Computed values

formula, symmetry, method, elastic constant C11 [GPa], elastic constant C12 [GPa], elastic constant C13 [GPa], elastic constant C22 [GPa], elastic constant C23 [GPa], elastic constant C33 [GPa]
monoclinic La2ScHfP4, P2/m, DFT (r2SCAN), 170, 50.1, 67.5, 171, 67.8, 170